Calculated properties

Within r²SCAN, CaCuGe [P4/nmm] is found to have a density of states within about 0.2 eV of the Fermi level of 0.491 states/eV per atom. Within PET-OMat-S (machine-learned potential), wurtzite InSb (uniaxial strain ∥ [0001]: +1.5%) is found to have a lowest optical phonon at the zone centre (negative if imaginary) of 30.62 cm⁻¹.